First-principles data

compound; space group; case; functional; nearest-neighbour Sn–Al distance, charge state +2 [Å]; off-center distance of the Sn dopant, charge state +2 [Å]; nearest-neighbour Sn–Al distance, charge state +1 [Å]; off-center distance of the Sn dopant, charge state +1 [Å]; nearest-neighbour Sn–Al distance, charge state 0 [Å]; off-center distance of the Sn dopant, charge state 0 [Å]
tetragonal ordered In0.5Al0.5P; No. 115; Sn_P center; DD-RSH-CAM; 2.63; 0.31; 2.60; 0.26; 2.58; 0.13